DFT results

compound & symmetry & case & method & remark & a_iso(²⁷Al) [MHz] & b(²⁷Al) = (A_∥ − A_iso)/2 [MHz] \\
\hline
wurtzite AlN & P63mc & Ti on Al's site, charge -1, spin 1, about C3v symmetry, nucleus: Al with 4 N at 1.89 to 1.93 Å, 4.73 Å from the atom with the most spin & DFT-HSE06 & the isotropic part lacks core polarization & -0.77 & 0.07 \\
theta-Al2O3 & C2/m & Ga on Al's site next to a vacancy of O, charge -1, spin 1/2, on the Al site with 4 O at a mean 1.77 Å and the O site with 3 Al at a mean 1.79 Å, about C1 symmetry, nucleus: Al with 5 O at 1.89 to 2.05 Å, with the most spin & r2SCAN on HSE06 geometries & the isotropic part lacks core polarization & 653 & 23.0 \\